Within DFT-r2SCAN, europium(II) chloride fluoride (space group P4/nmm) is found to have an average electron effective mass of 0.52 m_0.
Within DFT-r2SCAN, Ba1 Mn2 P2 (space group I4/mmm) is found to have an average electron effective mass of 0.34 m_0.
Within r2SCAN+U, B2 Co1 O6 Sr2 (space group C2/m) is found to have an average electron effective mass of 35.00 m_0.
Within DFT-r2SCAN, F1 La2 O5 Sb1 (space group P2₁/c) is found to have an average electron effective mass of 1.20 m_0.